HSE06 hybrid DFT predicts that MgPd4Zn3 in P4/mmm has a min. optical phonon freq. at Γ (imag. as negative) of 102.5 cm^-1. HSE06 hybrid DFT predicts that monoclinic AlGaInSb3 in Cm (+3% uniaxial deformation along [001]) has a min. optical phonon freq. at Γ (imag. as negative) of 52.25 cm^-1. PET-OMat-S (machine-learned potential) gives orthorhombic Cr2P (dichromium phosphide) in Pnma a min. optical phonon freq. at Γ (imag. as negative) of 22.78 cm^-1. optB88-vdW gives α-titanium in P6_3/mmc a min. optical phonon freq. at Γ (imag. as negative) of 124.7 cm^-1. MACE-MPA-0 (machine-learned potential) gives orthorhombic PdK2Se2 in Cmc2_1 a min. optical phonon freq. at Γ (imag. as negative) of 14.35 cm^-1. PET-OMat-S (machine-learned potential) predicts that tetragonal Ga2Co2Ir2FeHf in P-4m2 (remark: doubtful: it relaxed to a cell whose proportions differ from the given one's by over 8%) has a min. optical phonon freq. at Γ (imag. as negative) of 92.39 cm^-1. DFT (PBEsol) predicts that orthorhombic CoIrSr in Imma has a min. optical phonon freq. at Γ (imag. as negative) of 40.73 cm^-1. PET-MAD-S 1.6 (machine-learned potential) predicts that orthorhombic Au3Cu2Ge in Cmmm (remark: doubtful: it relaxed to a cell whose proportions differ from the given one's by over 8%) has a min. optical phonon freq. at Γ (imag. as negative) of 23.84 cm^-1.